Simulation summary

## Ga2Al2GeO8 [C2/m], at 300 K
r²SCAN results
median phonon group velocity (heat-carrying modes, minimum-κ direction): 3.2 km s⁻¹
median lifetime of heat-carrying phonons along the direction of lowest thermal conductivity: 30 ps

## hexagonal SeTe2 [P63mc, hexagonal], at 300 K
r2SCAN+rVV10 results
median velocity of phonons carrying heat along the best-conducting direction: 1.3 km s⁻¹
median lifetime of heat-carrying phonons along the direction of highest thermal conductivity: 9.6 ps

## tetragonal As2MnO4 [P42/mbc, tetragonal], at 300 K
r2SCAN+U results
median velocity of phonons carrying heat along the best-conducting direction: 2.2 km s⁻¹
median lifetime of heat-carrying phonons along the direction of highest thermal conductivity: 9.1 ps

## trigonal BiMgRuO6 (bismuth magnesium ruthenium oxide) [P-31c, trigonal], at 300 K
r²SCAN results
median phonon group velocity (heat-carrying modes, minimum-κ direction): 1.6 km s⁻¹
median lifetime of heat-carrying phonons along the direction of lowest thermal conductivity: 8.3 ps

## orthorhombic Rb2CuTaS4 (rubidium copper tantalum sulfide) [Fddd, orthorhombic], at 300 K
r2SCAN+rVV10 results
median phonon group velocity (heat-carrying modes, minimum-κ direction): 1.1 km s⁻¹
median lifetime of heat-carrying phonons along the direction of lowest thermal conductivity: 11 ps

## monoclinic F6Ge2Mn [P21/c, monoclinic], at 300 K
r2SCAN+U results
median velocity of phonons carrying heat along the best-conducting direction: 1.6 km s⁻¹
median lifetime of heat-carrying phonons along the direction of highest thermal conductivity: 4.3 ps

## tetragonal Bi2BrO4Pr [P4/mmm, tetragonal], at 600 K
r²SCAN results
median velocity of phonons carrying heat along the best-conducting direction: 1.9 km s⁻¹
median lifetime of heat-carrying phonons along the direction of highest thermal conductivity: 6.0 ps

## orthorhombic Ba2ZnSb2 (barium zinc antimonide) [Cmc21, orthorhombic], at 300 K
r2SCAN+rVV10 results
median phonon group velocity (heat-carrying modes, minimum-κ direction): 1.4 km s⁻¹
median lifetime of heat-carrying phonons along the direction of lowest thermal conductivity: 8.9 ps

## monoclinic CsCrCl3 (cesium chromium chloride) [C2/c, monoclinic], at 300 K
r2SCAN+U+rVV10 results
median phonon group velocity (heat-carrying modes, minimum-κ direction): 1.4 km s⁻¹
median lifetime of heat-carrying phonons along the direction of lowest thermal conductivity: 5.5 ps

## ScCl3 [R-3], at 300 K
r2SCAN+rVV10 results
median velocity of phonons carrying heat along the best-conducting direction: 1.9 km s⁻¹
median lifetime of heat-carrying phonons along the direction of highest thermal conductivity: 6.5 ps

## monoclinic ordered MnSe1.5S0.5 [Pm, monoclinic], at 300 K
r2SCAN+rVV10 results
median velocity of phonons carrying heat along the best-conducting direction: 2.1 km s⁻¹
median lifetime of heat-carrying phonons along the direction of highest thermal conductivity: 18 ps

## triclinic GaSe2 (gallium selenide) [P1, triclinic], at 600 K
r2SCAN+rVV10 results
median velocity of phonons carrying heat along the best-conducting direction: 1.6 km s⁻¹
median lifetime of heat-carrying phonons along the direction of highest thermal conductivity: 7.0 ps